formula, symmetry, system, method, result
ZrLi4S4, "C2/m, No. 12", -, r²SCAN+SOC, r2SCAN band gap with spin-orbit coupling 1.57 eV
HfCu2Te3, "C2/m, No. 12", -, DFT (r2SCAN), normalized first moment of the occupied Te 5p projected density of states about the VBM -3.34 eV
EuN2H14B2, "Pbcn, No. 60", -, r²SCAN+U, average on-site plus induced spin moment μ_s per Eu 7 Bohr magnetons
K3Tl(SeO4)2, P-3m1, -, DFT (r2SCAN), density of states effective mass for electrons 0.58 mₑ; effective density of states in the conduction band at 300 K 1.1e+19 per cm³; splitting between the lowest and second-lowest conduction bands 1.34 eV; valence-band hole effective mass 3.6 mₑ; density of states effective mass of holes 5.4 mₑ; effective density of states in the valence band at 300 K 3.1e+20 per cm³
SnPtGe, "F-43m, No. 216", 119Sn Mössbauer effect, DFT (r2SCAN), Sn Mössbauer isomer shift with respect to CaSnO3 or SnO2 1.97 mm/s; Mössbauer quadrupole splitting of tin 0.00 mm/s
In2Pd2La, "I4/mmm, No. 139", -, DFT (r2SCAN), reflectivity (450 nm) 44 %; reflectivity (550 nm) 50 %; reflectivity (633 nm) 62 %; reflectivity (650 nm) 63 %
MnZn2TeO6, "C2/c, No. 15", -, r²SCAN+U, "dE_g/dP 8.5 meV/GPa; calculated ∂E_g/∂(ln V) -1.24 eV; calculated direct-gap volume deformation potential a_V -1.15 eV; relative change in magnetic moment per unit volumetric strain, (dM/M)/(dV/V) 0.07; bulk modulus of elasticity 146 GPa"
Np2O2Se, "P-3m1, No. 164", -, DFT (r2SCAN), NN Np–O separation 2.37 angstrom; NN Np–Se separation 3.06 angstrom
BiZnAg2, "P4/mmm, No. 123", -, DFT (r2SCAN), λ_dip (reflectance) 610 nm; R_min at the reflectivity dip 70 %
SnIn5Y6, "Immm, No. 71", -, DFT (r2SCAN), energy width ΔE of the hyperbolic window 0.00 eV; mean imaginary part of the interband dielectric function from 800 to 2500 nm 34
SiTe, C2, -, r²SCAN+rVV10, shear elastic modulus 7.6 GPa; modulus of elasticity 20.4 GPa; Poisson's ratio ν 0.34; density ρ 4.19 g/cc; bulk modulus of elasticity 19.1 GPa; universal anisotropy index (5G_V/G_R + K_V/K_R − 6) 15
CaSi23, "Pm-3n, No. 223", -, DFT (r2SCAN), mean Bader charge on calcium atoms 1.43 e; mean Bader charge on silicon atoms -0.06 e
CrMg2SrN4, "Pmn21, No. 31", -, r²SCAN+SOC, spin splitting of the valence band 0.00 meV; conduction-band spin splitting 0.00 meV
Y3Ag4Al2, C2/m, -, DFT (r2SCAN), electric field gradient V_zz at Al 3.12 ×10²¹ V/m²; η_Q(Al) 0.34; Al quadrupolar coupling magnitude 11.1 MHz; maximum aluminum nuclear quadrupole resonance (NQR) frequency 3.25 MHz
Sr3Ba3Sb4As2, "P-62m, No. 189", -, r²SCAN+rVV10, "ratio of bulk modulus to shear modulus 1.84; longitudinal speed of sound 3.57 km s⁻¹; v_t 2.00 km s⁻¹; average speed of sound 2.23 km s⁻¹; θ_D 198 K; κ_ph,min 0.38 W/(m K)"
Am3CmZr4O14, R-3m, -, DFT (r2SCAN), m_e* 25.00 mₑ